Computed values

| Compound | Space group | Method | Result | lab value |
|---|---|---|---|---|
| NaCl | P42/mnm | GGA-PBE | magnetic moment per atom 0.00 μB/atom | - |
| trilithium arsenide | Fm-3m | HSE | E_f -0.78 eV atom⁻¹ | Li3As (P63/mmc): formation enthalpy -340 kJ/mol, or -0.881 eV/atom |
| Co3 Mn5 N1 | P4/mmm | r²SCAN | E_f -0.26 eV atom⁻¹ | - |
| Cs2TlTaS4 | Aem2 | r²SCAN | high-frequency dielectric constant ε_∞ (r2SCAN) 4.21 | - |
| Co1 Fe2 Se4 | P2_1/m | r²SCAN | volume 23.9 Å3/atom | - |
| NaFe3O5 | C2/m | r²SCAN | volume 10.8 Å3/atom | - |
| lithium nitridoferrate(III) | Ibam | r²SCAN | elastic shear modulus 75 GPa; modulus of elasticity 178 GPa | - |
| Fe2 Ni1 Pd1 | P4/mmm | r²SCAN | maximum local magnetic moment 3.11 μB; J_s 1.64 T; magnitude of the spin polarization at the Fermi level 54 %; magnetic energy difference ΔE = E_other − E_FM (lowest-energy other order) 131 meV per magnetic atom | - |
| La2 N5 Nb1 Si1 | Cc | r²SCAN | E_f -1.54 eV atom⁻¹ | - |
| Ba1 Ge1 P1 Pd2 | P4/nmm | r²SCAN | E_f -0.75 eV atom⁻¹ | - |
| Al1 B2 Co2 | Cmmm | r²SCAN | bulk modulus B_0 234 GPa | - |
| Na3RuO3 | Cmcm | r²SCAN | maximum local magnetic moment 0.50 μB; J_s 0.00 T; magnetic energy difference ΔE = E_other − E_FM (lowest-energy other order) -5 meV per magnetic atom | - |
| Ag1 Au1 Cs2 F6 | P4/mmm | r²SCAN+rVV10 | theoretical band-gap energy 0.00 eV | - |
| As2 Pd2 Y1 | I4/mmm | r²SCAN | E_f -0.85 eV atom⁻¹ | - |
| Ba1 H6 Pd3 | P6/mmm | r²SCAN | magnetic moment per atom 0.00 μB/atom | - |
| K2ReBr6 | I4/m | r²SCAN+rVV10 | theoretical minimum direct band gap 1.75 eV | - |